Simulation summary

A Ga atom (neighbours O at 1.82, 1.90, 1.91 and 2.31 Å; H at 1.64 Å; nearest metal In at 3.02 Å; 1.64 Å from the defect) at an O vacancy holding two H (charge 0; as two H on metals; the missing O was bonded to 1 In, 1 Ga and 1 Zn; nearest metals Ga at 1.7 Å, Zn at 2.0 Å, In at 2.6 Å, Zn at 3.0 Å and In at 3.6 Å) in low-density a-InGaZnO₄ (ρ = 5.24 g/cm³) was studied in DFT-r2SCAN (remark: not checked against measurements; a learned potential made the glass; includes a lasting rearrangement of the glass; with the core hole its sign may differ), where its initial-state Ga 1s binding energy relative to the average for gallium in the defect-free film equals 0.45 eV and its initial-state ΔBE(Ga 1s) vs. the same atom without the defect equals 0.69 eV.
Within DFT-HSE06, Cd on Al's site in YAG (Y3Al5O12) in Ia-3d (on the 16a site with 6 O neighbours at a mean 1.92 Å) (remark: a lower state may be missing; not checked against measurements) is found to have an emission FWHM at 300 K for electron capture in charge state 0 of 0.62 eV.
the reaction CHCHC* → CHC* + CH* on Ru/Si-terminated CsCl-type RuSi(110) precovered with 14.4 Si per nm² (0.97 nm² cell) was studied in optB88-vdW//rev-vdW-DF2 (remark: not checked against measurements; the surface itself rearranges; an adsorbed state may be short-lived; the products may have a lower form, or attract), where its reaction energy with each species adsorbed separately equals -0.11 eV.
Within r2SCAN+rVV10//rev-vdW-DF2, the reaction Ni(dmap)2* → Ni(dmap)* + dmap* on Ni/Si-terminated NiSi(111) precovered with 2.6 N(CH3)2 per nm² (1.54 nm² cell, dmap: 1-dimethylamino-2-propoxide) (remark: the same calculation in rev-vdW-DF2 missed its lab check on clean surfaces' barriers; the layer rearranges into a higher form than its reference, and a lower one may exist; any barrier to entering the layer is left out) is found to have a saddle-point energy with respect to the gaseous reactant of -2.54 eV.